TiAlSb in P4/nmm, on the lattice of TiGaSb
functional: DFT (LDA)
theoretical band gap: 0.00 eV

tetragonal ordered Ga0.25Al0.75P0.5Sb0.5 in P-4m2
functional: RS-DDH
theoretical band gap: 1.37 eV

CdY3C in Pm-3m, on the lattice of MgY3C
functional: hybrid DFT (HSE06)
theoretical band gap: 0.00 eV

rhombohedral ordered Ga0.5In0.5S in R3m, on the lattice of ScInS2
functional: hybrid DFT (HSE06)
remark: doubtful: a control may not isolate what it is meant to, or may not be quite as described
theoretical band gap: 0.86 eV

tetragonal As1 Li1 Pd5 in P4/mmm
functional: OFR2
theoretical band gap: 0.00 eV

AlB2P2As in I-4m2, +1% biaxial strain in the (001) plane
functional: AM05
theoretical band gap: 0.48 eV

orthorhombic Mg3 O4 Sr1 in Cmmm
functional: DD-r2SCANH
theoretical band gap: 6.29 eV

cubic Ca1 F6 He2 Sn1 in Fm-3m
functional: PBEsol+U
theoretical band gap: 5.95 eV

Pd5AgSe in P4/mmm
functional: hybrid DFT (HSE06)
theoretical band gap: 0.00 eV

trigonal Br6 Cs1 In1 Sr1 in P312
functional: hybrid DFT (HSE06)
theoretical band gap: 4.09 eV

tetragonal Nb1 Ni6 Sn1 in P4/mmm
functional: DFT (r2SCAN)
theoretical band gap: 0.00 eV

Hf3In in Pm-3n, at 6 GPa
functional: DFT (PBEsol)
theoretical band gap: 0.00 eV

hexagonal Mo1 N1 Sc1 Sn1 in P63mc
functional: DFT (r2SCAN)
theoretical band gap: 0.00 eV

orthorhombic As1 Ba1 F1 in Cmcm, +2% biaxial strain in the (001) plane
functional: HSEsol+SOC
theoretical band gap: 0.00 eV

zinc-blende SiGe in F-43m, +1.2% biaxial strain in the (111) plane
functional: hybrid DFT (HSE06)
theoretical band gap: 1.10 eV
experiment: Si0.5Ge0.5 (alloy, amorphous): optical gap 1.45 eV (film, hydrogenated a-Si,Ge:H, about 50 at.% Ge, glow discharge, Tauc plot)

rhombohedral Ca1 F1 H1 O1 in R3m, +1.6% biaxial strain in the (0001) plane, other dimensions held
functional: DD-r2SCANH
theoretical band gap: 9.50 eV